Simulation summary

Q: What does r2SCAN give for Zr2MoTc3 [R-3m]?
A: The density is 9.15 g/cm³, the cohesive energy is 6.26 eV/atom and the states at Fermi level is 0.893 per eV per atom.

Task: estimate the r2SCAN+D4, averaged at 300 K result for AgBiS2 (silver bismuth sulfide) [R-3m].
Answer: mean hole mass 0.33 mₑ

Task: estimate the r2SCAN result for Li2ScCd [Fm-3m].
Answer: net magnetic moment 0.0 μB per atom

Q: What does r2SCAN give for NaLaS2 [R-3m]?
A: The density is 3.67 g/cm³, the energy above competing phases is -59 meV/atom and the cohesive energy is 4.86 eV/atom.

Task: estimate the Boltzmann equation in PET-MAD, on a structure that the potential relaxed and DFT didn't result for PbGa2S4 [Cccm] (temperature: 300).
Answer: mean lattice thermal conductivity at 300 K by the Boltzmann equation in a learned potential 0.95 W/(m K), lattice thermal conductivity in its best direction at 300 K by the Boltzmann equation in a learned potential 1.86 W/(m K), lattice thermal conductivity in its worst direction at 300 K by the Boltzmann equation in a learned potential 0.44 W/(m K), ratio of the best direction's lattice thermal conductivity to the worst's at 300 K by the Boltzmann equation in a learned potential 4.26, mean lattice thermal conductivity with one isotope of each element at 300 K by the Boltzmann equation in a learned potential 0.96 W/(m K) and mean width of the phonons, as a share of their frequency, at 300 K by the Boltzmann equation in a learned potential 5.7 %

Task: estimate the r2SCAN+rVV10 with independent particles and HSE06's gap result for NaZnP [P4/nmm].
Answer: electronic permittivity by independent particles 7.82, spread of the onset of absorption between polarisations 0.50 eV, limiting solar efficiency of a film 500 nm thick 11.3 % and absorption coefficient at 589 nm 0.01 per μm

Q: What does PBEsol give for LiMoAlSi [P4/nmm]?
A: The formation energy is -0.2 eV per atom.

Task: estimate the HSE06 result for SrCuScTe3 [Cmcm].
Answer: calculated least direct gap 1.21 eV

Task: estimate the r2SCAN, averaged at 300 K result for Cu3TaTeSe3 [R3m].
Answer: mean hole mass 0.71 mₑ

Q: What does r2SCAN+rVV10 with independent particles and HSE06's gap give for Li4Mg2CS2 [P-3m1]?
A: The electronic permittivity by independent particles is 5.18, the spread of the onset of absorption between polarisations is 0.26 eV, the limiting solar efficiency of a film 500 nm thick is 7.4 % and the absorption coefficient at 589 nm is 0.00 per μm.

Q: What does r2SCAN, harmonic give for TiTc3 [P4/mmm]?
A: The lowest optical phonon at Γ (negative if imaginary) by r2SCAN is 155 cm⁻¹, the highest phonon at Γ without the LO shift by r2SCAN is 275 cm⁻¹, the lowest phonon among the waves that double the cell (negative if imaginary) by r2SCAN is 80 cm⁻¹, the most imaginary phonon (negative, or 0 if there is none) by r2SCAN is -54 cm⁻¹ and the top of the phonon spectrum by r2SCAN is 334 cm⁻¹.

Task: estimate the r2SCAN+rVV10 result for CoSn3PO4 [R3m].
Answer: formation energy -1.5 eV per atom

Task: estimate the r2SCAN result for Ga4Al2O9 [P-3c1].
Answer: volume 9 Å³ per atom

Q: What does r2SCAN give for Sb2Se2S [P2_1/m]?
A: The static dielectric constant is 65.

Q: What does r2SCAN+rVV10 give for ZrGeP4 [I4/mcm]?
A: The volume is 19 Å³ per atom.

Q: What does r2SCAN give for NbN [P-62m]?
A: The density is 7.75 g/cm³, the energy above competing phases is -103 meV/atom, the cohesive energy is 6.95 eV/atom and the states at Fermi level is 0.12 per eV per atom.
When NbN (B1 (NaCl), Fm-3m) is measured, the density is 8.43 g/cm³. When NbN (NaCl type, Fm-3m) is measured, the cohesive energy is 7.49 eV per atom.

Q: What does r2SCAN, averaged at 300 K give for AgHg2SbBr2 [I-42d]?
A: The mean hole mass is 1.32 mₑ.

Task: estimate the r2SCAN+rVV10 result for Cs2InTe2Se2 [P-4m2].
Answer: formation energy -0.9 eV per atom

Task: estimate the phonons alone in r2SCAN, at 300 K result for Li2PtP [R-3m].
Answer: mean free path of electrons at 300 K in r2SCAN 6.2 nm

Q: What does r2SCAN give for Sr3O(O2)2 [C2/m]?
A: The static dielectric constant is 16.

Task: estimate the r2SCANh result for K4Ti3S14 [C2/c].
Answer: calculated band gap 2.1 eV

Q: What does r2SCAN give for Cs2MgSnBr6 [Fm-3m]?
A: The volume is 35 Å³ per atom.

Q: What does HSE06 give for InSnF3 [P2_1/c]?
A: The calculated band gap is 2.6 eV.

Task: estimate the r2SCAN result for Cs2NbO3F [Cm].
Answer: density 5.38 g/cm³, energy above competing phases 24 meV/atom and cohesive energy 5.20 eV/atom